First-principles data

A C atom (in a molecule with no bond to the surface; bonded to 2 O and C) of intact adsorbed CF3COOH on silylated SiO₂ (α-cristobalite, (101) face) with 2.4 –OSi(CH₃)₃ and 2.4 residual OH per nm² (areal coverage of 0.61 per square nanometer) was studied in HSE06 ΔSCF on r²SCAN+rVV10 geometries (remark: its lab check passed, but had no case like this; one of several forms of this termination; at best metastable, as a reacted form is lower; less sure, as electrons probably drifted into a level that the hole pulls down), where its binding energy Eb of the carbon 1s level with respect to the vacuum level of the surface without adsorbates (calibrated to one measured line) equals 295.22 eV. MoOCl₃ adsorbed on Mo(110) with a precoverage of 3.6 C₂H₅ nm⁻² (A = 1.12 nm²) was studied in rev-vdW-DF2 (remark: this method missed its lab check on clean surfaces; it may split as it lands; an adsorbed state may be short-lived), where its ΔE_ads relative to the clean surface (positive = weaker adsorption) equals 0.97 eV. Within ωB97M-V//ωB97X-D3(BJ), gaseous ScCl2(PMe3) (name: dichloro(trimethylphosphine)scandium) (remark: not checked against measurements) is found to have an adiabatic ionization energy of 5.83 eV. Within rev-vdW-DF2, H atom adsorbed on Ir(211) at a CO precoverage of 7.3 nm⁻² (A = 1.09 nm²) (remark: the layer rearranges into a lower form than its reference) is found to have a q_ads (Bader) of -0.11 e, an adsorption-induced work function shift Δφ of 0.00 eV and a highest unscaled harmonic adsorbate frequency ω_max of 1462 cm-1.